Simulation summary

## Ni3Cr2O6 (space group C2/m)
r2SCAN+U results
magnetisation: 0.00 T
lead of parallel spins over the best other order: -4 meV per magnetic atom

## ScFe4Al8 (space group I4/mmm, tetragonal)
r²SCAN results
density: 4.38 g/cm³
energy above competing phases: -32 meV/atom
cohesive energy: 4.33 eV/atom
states at Fermi level: 0.44 per eV per atom

## YAuF6 (space group C2/m)
r2SCAN+rVV10 results
density: 6.13 g/cm³
energy above competing phases: 4 meV/atom
cohesive energy: 4.54 eV/atom

## Mn3InAl5 (space group P4/nmm, tetragonal)
r²SCAN results
formation energy: -0.2 eV/atom

## Cu5MnRh6O13 (space group P-6m2)
r2SCAN+U results
formation energy: -1.0 eV/atom

## CaPbTe2 (space group R-3m), no spin
r2SCAN+rVV10 results
shear modulus: 25.5 GPa
Young's modulus: 63.8 GPa

## Cu3AsP (space group P-3m1, trigonal)
r2SCAN+rVV10 results
volume: 15 Å³/atom

## Sc2TiIr5B2 (space group P4/mbm, tetragonal)
r²SCAN results
magnetic moment: 0.0 μB/atom